First-principles data

We ran r2SCAN+rVV10 on TiCu2Te3 (space group C2/m, #12) (wavelength: 2500, thickness: 10) and found that its reflectance at 2500 nm is 45 %, its plasmonic quality −ε1/ε2 at 2500 nm is 0.00, its lightness L* is 71, its redness a* is 0.00, its yellowness b* is 0.0 and its chroma C* is 0.0.